low-cristobalite SiO2(101) (single-silanol coverage: 4.9 nm⁻²), band of the bend of OH bonded to Si (mixed with the Si-O stretch of OH bonded to Si; motion of the slab's own bonds; 2 modes per cell) at the reacting site before the step O-H* + SiMe3(NMe2) → O-SiMe3* + HNMe2, slab model with a cell area of 1.6 nm²
functional: r2SCAN+rVV10
remark: such values missed their lab check in r2SCAN+rVV10
ω_harm (intensity-weighted mean): 984 cm-1